First-principles data

Formula & Symmetry & Case & Functional & Calculated highest occupied to lowest unoccupied eigenvalue gap [eV] & Calculated widest band gap in the vicinity of the Fermi level [eV] \\
\hline
hexagonal-diamond Ge & #194 & neutral Ge_i center, 48-atom simulation cell & GGA-PBEsol & 0.000 & 0.224 \\